Computed values

Ca3Cu2O5 (Immm), -0.5% biaxial strain in the (010) plane by PET-MAD-S 1.6 (machine-learned potential) => energy relative to the unstrained cell 0.415 meV/atom, mean in-plane stress, positive in tension -1.143 GPa
Zr2VW3 (P4/mmm) by PBEsol+DMFT => largest lasting moment of a d shell in the paramagnet 0.213 μB, largest instantaneous moment of a d shell 1.781 μB, mass enhancement of the quasiparticles 1.046
Ni2CuIn5 (Imm2, orthorhombic), at 4 GPa by GGA-PBEsol => volume 18 Å³ per atom
MgCd6ZnS8 (P-42m), at 2 GPa by GW (G0W0 from r2SCAN) => computed band gap 2.7 eV